{"compound": "ScZr3Ge2", "space_group": "P-4m2", "method": "DFT (PBEsol)", "electronic density of states near the Fermi level (within about 0.2 eV) [states/eV per atom]": 0.814, "Voigt–Reuss–Hill shear modulus [GPa]": 61.71, "isotropic Young's modulus in the Voigt–Reuss–Hill (VRH) scheme [GPa]": 157.1, "C11 [GPa]": 161.2, "C12 [GPa]": 88.33, "C13 [GPa]": 72.60}
{"compound": "WIr₃", "space_group": "#221", "method": "DFT-LDA", "electronic density of states near the Fermi level (within about 0.2 eV) [states/eV per atom]": 0.680, "⟨vF⟩ [10⁵ m/s]": 4.775}
{"compound": "TiZnGa", "space_group": "P-6m2", "method": "HSEsol", "electronic density of states near the Fermi level (within about 0.2 eV) [states/eV per atom]": 0.274, "⟨vF⟩ [10⁵ m/s]": 5.114, "Voigt–Reuss–Hill shear modulus [GPa]": 94.01, "isotropic Young's modulus in the Voigt–Reuss–Hill (VRH) scheme [GPa]": 227.8, "C11 [GPa]": 262.1, "C12 [GPa]": 86.62}
{"compound": "IrIn2", "space_group": "C2/m", "method": "hybrid DFT (HSE06)", "electronic density of states near the Fermi level (within about 0.2 eV) [states/eV per atom]": 0.316}
{"compound": "PdCu₂Al₃", "space_group": "#123", "method": "r2SCAN+rVV10", "electronic density of states near the Fermi level (within about 0.2 eV) [states/eV per atom]": 0.205}
{"compound": "BaSc₂Mg", "space_group": "#225", "method": "DFT (r2SCAN)", "electronic density of states near the Fermi level (within about 0.2 eV) [states/eV per atom]": 2.096, "⟨vF⟩ [10⁵ m/s]": 1.656, "isotropically averaged Drude plasma energy [eV]": 2.448, "orientationally averaged ρλ figure of merit [10⁻¹⁶ Ω m²]": 16.33}
{"compound": "MgHfPtZn", "space_group": "#216", "method": "optPBE-vdW", "electronic density of states near the Fermi level (within about 0.2 eV) [states/eV per atom]": 0.482, "⟨vF⟩ [10⁵ m/s]": 4.435}
{"compound": "Ta₂V₃CN₄", "space_group": "#156", "method": "DFT (PBEsol)", "electronic density of states near the Fermi level (within about 0.2 eV) [states/eV per atom]": 0.416, "Voigt–Reuss–Hill shear modulus [GPa]": 232.0, "isotropic Young's modulus in the Voigt–Reuss–Hill (VRH) scheme [GPa]": 567.0, "C11 [GPa]": 620.7, "C12 [GPa]": 198.5, "C13 [GPa]": 144.2}
{"compound": "ordered In₀.₂₅Ga₀.₇₅Y", "space_group": "#123", "method": "DFT (PBEsol)", "electronic density of states near the Fermi level (within about 0.2 eV) [states/eV per atom]": 0.444, "Voigt–Reuss–Hill shear modulus [GPa]": 31.68, "isotropic Young's modulus in the Voigt–Reuss–Hill (VRH) scheme [GPa]": 82.44, "C11 [GPa]": 127.8, "C12 [GPa]": 19.06, "C13 [GPa]": 60.14}
{"compound": "Pt₂AgZn", "space_group": "#47", "method": "SCAN", "electronic density of states near the Fermi level (within about 0.2 eV) [states/eV per atom]": 0.332, "⟨vF⟩ [10⁵ m/s]": 8.323}
{"compound": "Hf2GaC", "space_group": "R-3m", "method": "DFT (r2SCAN)", "electronic density of states near the Fermi level (within about 0.2 eV) [states/eV per atom]": 0.252, "⟨vF⟩ [10⁵ m/s]": 6.695, "isotropically averaged Drude plasma energy [eV]": 4.600, "in-plane Drude plasma frequency [eV]": 5.255, "c-axis unscreened plasma energy [eV]": 2.870, "orientationally averaged ρλ figure of merit [10⁻¹⁶ Ω m²]": 16.85}
{"compound": "NbNiGe", "space_group": "#129", "method": "DFT (PBEsol)", "electronic density of states near the Fermi level (within about 0.2 eV) [states/eV per atom]": 0.836, "Voigt–Reuss–Hill shear modulus [GPa]": 83.18, "isotropic Young's modulus in the Voigt–Reuss–Hill (VRH) scheme [GPa]": 219.8, "C11 [GPa]": 277.4, "C12 [GPa]": 168.5, "C13 [GPa]": 158.6}
{"compound": "Sc₂O", "space_group": "#186", "method": "DFT (r2SCAN)", "electronic density of states near the Fermi level (within about 0.2 eV) [states/eV per atom]": 0.872}
{"compound": "V7Cu", "space_group": "Im-3m", "method": "hybrid DFT (HSE06)", "electronic density of states near the Fermi level (within about 0.2 eV) [states/eV per atom]": 0.969}
{"compound": "PbGe", "space_group": "Imm2", "method": "MS2", "electronic density of states near the Fermi level (within about 0.2 eV) [states/eV per atom]": 0.220}
{"compound": "BaAgSn", "space_group": "#129", "method": "PBEsol+D3(BJ)", "electronic density of states near the Fermi level (within about 0.2 eV) [states/eV per atom]": 0.725}
{"compound": "Ta₂NiAl₃", "space_group": "#166", "method": "DFT (PBEsol)", "electronic density of states near the Fermi level (within about 0.2 eV) [states/eV per atom]": 0.527, "Voigt–Reuss–Hill shear modulus [GPa]": 127.1, "isotropic Young's modulus in the Voigt–Reuss–Hill (VRH) scheme [GPa]": 308.9, "C11 [GPa]": 340.1, "C12 [GPa]": 83.14, "C13 [GPa]": 102.8}
{"compound": "L12 ZrAl3", "space_group": "Pm-3m", "system": "at 12 GPa", "method": "DFT (PBEsol)", "electronic density of states near the Fermi level (within about 0.2 eV) [states/eV per atom]": 0.421, "⟨vF⟩ [10⁵ m/s]": 7.451}
{"compound": "MgCu4In", "space_group": "F-43m", "method": "r2SCAN+SOC", "electronic density of states near the Fermi level (within about 0.2 eV) [states/eV per atom]": 0.429}
{"compound": "ZrTi2Ga4", "space_group": "I4/mmm", "method": "LDA (VWN)", "electronic density of states near the Fermi level (within about 0.2 eV) [states/eV per atom]": 0.721}
{"compound": "SrAu₂Al", "space_group": "#166", "method": "MS-PBEl", "electronic density of states near the Fermi level (within about 0.2 eV) [states/eV per atom]": 0.435, "⟨vF⟩ [10⁵ m/s]": 7.777}
{"compound": "TiAl", "space_group": "#123", "system": "in the MnAl lattice", "method": "hybrid DFT (HSE06)", "electronic density of states near the Fermi level (within about 0.2 eV) [states/eV per atom]": 0.548, "⟨vF⟩ [10⁵ m/s]": 5.183}
{"compound": "WC-type TaAs", "method": "DFT (PBEsol)", "electronic density of states near the Fermi level (within about 0.2 eV) [states/eV per atom]": 0.142, "Voigt–Reuss–Hill shear modulus [GPa]": 114.6, "isotropic Young's modulus in the Voigt–Reuss–Hill (VRH) scheme [GPa]": 285.9, "C11 [GPa]": 264.3, "C12 [GPa]": 109.3, "C13 [GPa]": 156.4}
{"compound": "ordered PbSi₀.₂₅Ge₀.₇₅", "space_group": "#156", "system": "-2.25% biaxial strain parallel to (10-10)", "method": "hybrid DFT (HSE06)", "electronic density of states near the Fermi level (within about 0.2 eV) [states/eV per atom]": 0.054, "strain energy [meV per atom]": 9.662, "avg. in-plane stress (+ = tension) [GPa]": -2.296}
{"compound": "ScRhAgAu", "space_group": "#47", "method": "DFT (r2SCAN)", "electronic density of states near the Fermi level (within about 0.2 eV) [states/eV per atom]": 0.130, "isotropically averaged Drude plasma energy [eV]": 3.226, "orientationally averaged ρλ figure of merit [10⁻¹⁶ Ω m²]": 35.33}
{"compound": "Y₂Pt₂Zn", "space_group": "#71", "method": "DFT (PBEsol)", "electronic density of states near the Fermi level (within about 0.2 eV) [states/eV per atom]": 0.651, "Voigt–Reuss–Hill shear modulus [GPa]": 40.57, "isotropic Young's modulus in the Voigt–Reuss–Hill (VRH) scheme [GPa]": 109.5, "isotropically averaged Drude plasma energy [eV]": 4.170, "orientationally averaged ρλ figure of merit [10⁻¹⁶ Ω m²]": 14.76, "Poisson's ratio (Voigt–Reuss–Hill average)": 0.350}
{"compound": "Pt₃CuAl₂", "space_group": "#123", "system": "in the Rh₃CuAl₂ lattice", "method": "HSEsol+SOC", "electronic density of states near the Fermi level (within about 0.2 eV) [states/eV per atom]": 0.256}
{"compound": "InGa₄AsSb₄", "space_group": "#160", "method": "OFR2", "electronic density of states near the Fermi level (within about 0.2 eV) [states/eV per atom]": 0.037}
{"compound": "Y₂Pt₂Te", "space_group": "#187", "system": "in the Y₂Ni₂Te lattice", "method": "DFT-LDA", "electronic density of states near the Fermi level (within about 0.2 eV) [states/eV per atom]": 0.321}
{"compound": "Ag₃Al", "space_group": "#187", "method": "GAM", "electronic density of states near the Fermi level (within about 0.2 eV) [states/eV per atom]": 0.250, "⟨vF⟩ [10⁵ m/s]": 9.902}
{"compound": "ordered Ta₀.₈Nb₀.₂N", "space_group": "#187", "method": "DFT (r2SCAN)", "electronic density of states near the Fermi level (within about 0.2 eV) [states/eV per atom]": 0.030}
{"compound": "Nb₂AlSiGe", "space_group": "#44", "method": "r2SCAN+SOC", "electronic density of states near the Fermi level (within about 0.2 eV) [states/eV per atom]": 0.436}